MoS₂, 2D slab | PBE | length of lattice vector a: 3.183 Å | average nearest-neighbor distance: 2.412 Å | height difference Δz between the highest and lowest atoms: 3.125 Å
hexagonal SnAu₂ in P6₃/mmc, at the lattice parameters of Au₂Ag | PBEsol | average nearest-neighbor distance: 2.705 Å | average Sn-site bond length (11 nearest neighbors): 2.875 Å
tetragonal NiCo₂Fe₃ in P4/mmm | r²SCAN | magnetic moment per atom: 2.3 μB/atom
Ta2WRu in P4/mmm, +3% uniaxial strain along [110], other dimensions held | LDA | density of states within about 0.2 eV of the Fermi energy: 0.472 states/eV per atom